Simulation summary

With r²SCAN, we obtain for an Au1 Ga1 Te2(001) slab (No. 121) a surface energy γ of 0.11 J/m^2.
Calculations on the (10-17) surface of LiMnF3 (R3c) with r²SCAN+U yield a surface energy γ of 0.74 J/m^2.
With r²SCAN, we obtain for the (100) surface of Fe3IrO6 (Ia-3) a surface energy γ of 1.83 J/m^2.
Calculations on the (101) surface of Mn3Fe4Pd (Fmmm) with r²SCAN yield a surface energy γ of 2.01 J/m^2.
With r²SCAN+rVV10, we obtain for a Cd3 S1 Se2(101) slab (No. 9) a surface energy γ of 0.51 J/m^2.
With r²SCAN+U, we obtain for a Cu1 Fe1 O5 Sr1 Y1(101) slab (No. 99) (remark: may be polar) a surface energy γ of 1.10 J/m^2.
Calculations on a S3 Sc2(001) slab (No. 12) with r²SCAN+rVV10 yield a surface energy γ of 0.87 J/m^2.
With r²SCAN, we obtain for a Co2 Fe13 Rh5(114) slab (No. 139) a surface energy γ of 2.62 J/m^2.
Calculations on a Ge1 Sn1(011) slab (No. 58) with r²SCAN yield a surface energy γ of 0.85 J/m^2.
Calculations on an As1 Cs3 F7(301) slab (No. 127) with r²SCAN+rVV10 (remark: perhaps lowered by a distortion) yield a surface energy γ of 0.13 J/m^2.
Calculations on a Fe9 Si1(001) slab (No. 88) with r²SCAN yield a surface energy γ of 2.46 J/m^2.
Calculations on an Al1 Pt1 Sc2(111) slab (No. 225) with r²SCAN yield a surface energy γ of 1.27 J/m^2.